non-defective In–O linkage near the a-SiO2/a-InGaZnO4 heterointerface (model 2), 0.4 Å into the amorphous SiO2 from interface 1, total charge 0, reaction: among the atoms of In-O + H2, a step that breaks H-H and forms In-H and O-H; r2SCAN+rVV10 (remark: one path at one site in one model; not checked against measurements); initial-state energy on the reaction path, measured from the bare neutral site and isolated H2: 0.00 eV; energy of the final state with respect to the neutral site plus free H2: 1.36 eV
a regular Ga-O bond near the interface of amorphous Al2O3 on amorphous In3GaZn2O8, 0.4 Å into the amorphous Al2O3 from interface 1, total charge 0, reaction: Ga-O + H2 → Ga-H + H-O; r²SCAN (remark: one path at one site in one model; not checked against measurements); initial-state energy on the reaction path, measured from the bare neutral site and isolated H2: 0.28 eV; saddle-point energy relative to the neutral site and H2 at infinite separation: 1.71 eV; energy of the final state with respect to the neutral site plus free H2: 1.54 eV
oxygen vacancy near the a-Al2O3/a-InGaZnO4 interface, 0.2 Å into the amorphous InGaZnO4 from interface 1, total charge 0, reaction: the O vacancy + H2 → 2 H on its cations; r²SCAN (remark: one path at one site in one model; not checked against measurements); initial-state energy on the reaction path, measured from the bare neutral site and isolated H2: 0.38 eV; energy of the final state with respect to the neutral site plus free H2: 0.84 eV
regular Al-O bond near the a-Al2O3/a-InGa3Zn2O8 interface, 0.1 Å into the amorphous InGa3Zn2O8 from interface 1, total charge 0, reaction: among the atoms of Al-O + H2, a step that breaks In-O and H-H and forms In-H, Zn-O and O-H; RPBE (remark: one path at one site in one model; not checked against measurements); initial-state energy on the reaction path, measured from the bare neutral site and isolated H2: 1.79 eV; energy of the final state with respect to the neutral site plus free H2: 2.71 eV
a regular Si-O bond near the interface of HfO2/SiO2 on Si(001), 1.7 Å into the amorphous SiO2 from interface 1, the upper (001) face of Si against SiO2, total charge 0, reaction: among the atoms of Si-O + H2, a step that breaks Hf-H and H-H and forms O-H and Si-H; HISS (remark: one path at one site in one model; not checked against measurements); initial-state energy on the reaction path, measured from the bare neutral site and isolated H2: -0.24 eV; energy of the final state with respect to the neutral site plus free H2: 1.78 eV
O vacancy in the near-interface region of SiO2 on polar-face 4H-SiC, 3.5 Å into the amorphous SiO2 from interface 1, the Si face, (0001), of 4H-SiC against SiO2, total charge 0, reaction: Si-Si + H2 → Si-H + H-Si; HSE06 (remark: one path at one site in one model; not checked against measurements); initial-state energy on the reaction path, measured from the bare neutral site and isolated H2: 0.12 eV; saddle-point energy relative to the neutral site and H2 at infinite separation: 2.03 eV; energy of the final state with respect to the neutral site plus free H2: -1.02 eV
O vacancy near the interface of amorphous Al2O3 on bixbyite In2O3(001), 0.0 Å into the amorphous Al2O3 from interface 2, total charge 0, reaction: the O vacancy + H2 → 2 H on its cations; HISS (remark: one path at one site in one model; not checked against measurements); initial-state energy on the reaction path, measured from the bare neutral site and isolated H2: 0.95 eV; saddle-point energy relative to the neutral site and H2 at infinite separation: 1.36 eV; energy of the final state with respect to the neutral site plus free H2: 0.53 eV
a regular Si-O bond near the interface of SiO2 on Si(001), 0.7 Å into the amorphous SiO2 from interface 1, total charge 0, reaction: among the atoms of Si-O + H2, a step that breaks H-H and forms Si-H and O-H; r²SCAN (remark: one path at one site in one model; not checked against measurements); initial-state energy on the reaction path, measured from the bare neutral site and isolated H2: 0.27 eV; energy of the final state with respect to the neutral site plus free H2: 1.98 eV